Simulation summary

compound  symmetry  case  method  remark  result
Al2AsBi  C222  -  revTPSS  -  V/N 27.1 Å3/atom
In3GaP3Sb  R3m  -  PBE0  -  calculated bandgap energy 1.37 eV
Hf3TiSe5Te3  P3m1  at p = 4 GPa  hybrid DFT (HSE06)  -  DOS near E_F (about ±0.4 eV) 0.202 states/eV per atom
NaC2S2  C2/m  -  hybrid DFT (HSE06)  -  calculated bandgap energy 1.82 eV
intermetallic LiPt2Au9  P-3m1  -  hybrid DFT (HSE06)  -  DOS near E_F (about ±0.4 eV) 0.257 states/eV per atom
NiCo2SiGe  P-6m2  at p = 6 GPa  hybrid DFT (HSE06)  -  calculated bandgap energy 0.00 eV
TiAuZnAl  Pmmm  -  hybrid DFT (HSE06)  -  DOS near E_F (about ±0.2 eV) 0.422 states/eV per atom; mean Fermi velocity ⟨v_F⟩ 5.688 10⁵ m/s; modulus of rigidity (Hill average) 61.55 GPa; Hill-averaged Young's modulus 159.5 GPa; Poisson's ratio (Voigt–Reuss–Hill average) 0.295; longitudinal acoustic velocity (polycrystalline average) 4.873 km/s
cobalt disilicide (CoSi2)  I4/mcm  at p = 6 GPa  optB88-vdW  -  DOS near E_F (about ±0.2 eV) 0.339 states/eV per atom
β-silicon nitride  P6_3/m  [11-20] axis strained uniaxially by -0.75%  MACE-MPA-0 (machine-learned potential)  -  strain energy per atom 0.615 meV per atom; longitudinal stress in uniaxial tension (+) or compression (−) -2.472 GPa
barium orthogermanate (Ba2GeO4)  I4/mmm  [001] axis strained uniaxially by -1%  hybrid DFT (HSE06)  -  calculated E_g (direct) 4.686 eV; strain energy per atom 0.595 meV per atom; longitudinal stress in uniaxial tension (+) or compression (−) -1.317 GPa
Pb3SSeTe  P3m1  -  PET-OMat-S (machine-learned potential)  doubtful: it relaxed to a cell whose proportions differ from the given one's by over 8%  formation energy from the elements -0.35 eV per atom
intermetallic Fe2Pd4CuPt  Cmmm  -  DFT (r2SCAN)  -  mass per unit volume 11.76 g/cm^3; average nearest-neighbour interatomic distance 2.681 angstrom; unit-cell edge length a 5.492 angstrom; unit cell dimension b 7.419 angstrom; c lattice constant 5.518 angstrom; mean interatomic distance between copper and its 12 nearest neighbouring atoms 2.700 angstrom